DFT results

Task: estimate the SevenNet-0 (machine-learned potential) result for trirutile magnesium tantalate (-1.6% uniaxial strain parallel to [001]).
Answer: strain energy 2.477 meV atom⁻¹ and σ_uniaxial (tensile > 0) -4.240 GPa

Task: estimate the DFT-PBEsol result for CdF2 (space group P42/mnm) (-2.4% biaxial strain in the (001) plane).
Answer: strain energy 5.761 meV atom⁻¹ and average in-plane stress (tensile positive) -2.211 GPa

Q: What does MACE-MPA-0 (machine-learned potential) give for Ni3GeSi2 (space group Pmm2) (+1% biaxial strain in the (001) plane)?
A: The strain energy is 1.968 meV atom⁻¹ and the average in-plane stress (tensile positive) is 2.575 GPa.

Q: What does DFT-PBEsol give for Cd₅Zn₂SSe₆ (space group R3m, no. 160) ((101̄0)-plane biaxial strain: +4.5%, cell clamped out of plane) (remark: doubtful)?
A: The strain energy is 37.98 meV atom⁻¹.